First-principles data

- NaSbS₂ (R3̄): the study of doping limits (r²SCAN, against HSE06's band edges) p-type Fermi-level pinning energy above the valence-band maximum 1.26 eV, E_CBM − E_pin for n-type doping 0.60 eV, lower of the two doping limits, each measured into the gap from its band edge 0.60 eV
- Ti₅Ta₃Al₂B₄C₄ (P6₃/mmc), (0001) face: r2SCAN surface energy per unit area 2.49 J/m2
- Sr₃PtBO₂N (P4/nmm): r²SCAN+rVV10 cell volume per atom 16.0 Å^3/atom
- U3Pt4 (R-3): r2SCAN mass density 16.72 g/cm3, energy relative to competing phases 18 meV atom⁻¹, cohesive energy 6.47 eV atom⁻¹, DOS at the Fermi level 1.33 per eV per atom